{"compound": "2H delafossite copper indium oxide", "system": "-1.6% biaxial strain in the (11-20) plane", "method": "DFT (PBEsol)", "electron band mass [m0]": 0.52}
{"compound": "Ru2Co4InAl", "space_group": "R-3m", "system": "on the lattice of Fe2Co4InAl", "method": "DFT (PBE)", "total magnetic moment per atom [μB/atom]": 1.03}
{"compound": "collapsed tetragonal calcium iron arsenide", "method": "DFT (PBEsol)", "cell volume per atom [Å^3/atom]": 15.8}
{"compound": "HfNiSi (hafnium nickel silicide)", "space_group": "F-43m", "system": "+2.25% uniaxial strain along [001]", "method": "RPBE", "lowest Γ-point phonon frequency excluding acoustic modes (imaginary reported as negative) [cm-1]": 227.5}
{"compound": "Ni-Cu-In compound Ni4Cu3In7", "space_group": "P3m1", "system": "at 20 GPa", "method": "DFT (PBE)", "remark": "doubtful", "density of states N(E) averaged over approximately EF ± 0.4 eV [states/eV per atom]": 0.711}
{"compound": "Al2O3", "space_group": "R-3", "method": "DFT (PBE)", "calculated E_gap [eV]": 5.79, "experiment": "Al2O3 (phase not stated): band gap = 9.0 eV (approximate)"}
{"compound": "Ba2FeTaO6", "space_group": "P4/mmm", "method": "DFT (PBE)", "remark": "not the ground state", "density of states N(E) averaged over approximately EF ± 0.2 eV [states/eV per atom]": 0.233, "electron spin polarization in an energy window around EF [%]": -57.90, "maximum local spin moment [μB]": 3.576}
{"compound": "CoPtNi2Si4 (cobalt platinum nickel silicide)", "space_group": "Pm", "system": "+1.2% biaxial strain in the (001) plane", "method": "DFT (r2SCAN)", "cell length a [Å]": 5.242, "length of lattice vector b [Å]": 3.408, "lattice parameter c [Å]": 5.726, "density ρ [g/cm^3]": 7.852, "average nearest-neighbour interatomic distance [Å]": 2.302, "minimum first-shell coordination distance d_min of Co [Å]": 2.289}